DFT results

Q: What does r²SCAN+rVV10 give for CoNi3 in P-6m2?
A: The density of states within about 0.2 eV of the Fermi level is 1.141 states/eV per atom, the mean Fermi velocity is 3.070 10⁵ m/s, the spin polarisation near the Fermi level is -75.88 % and the largest spin moment on one atom is 1.988 μB.
Measurements on CoNi3 (Fm-3m) find an ordered moment of 1.9 μB (for Co, neutron diffraction).

Task: estimate the PET-OMAD-S (machine-learned potential) result for Ta5Pd in C2/m.
Answer: lowest optical phonon at the zone centre (negative if imaginary) 91.59 cm⁻¹

Task: estimate the GGA-PBEsol result for Pb2IrLa in Cmcm, no. 63.
Answer: lowest optical phonon at the zone centre (negative if imaginary) -43.89 cm⁻¹

Q: What does r²SCAN+rVV10 give for Pb2SnFeO6 in R-3, no. 148 (R-3 order with 0% unlike pairs)?
A: The net magnetic moment is 0.40 μB per atom.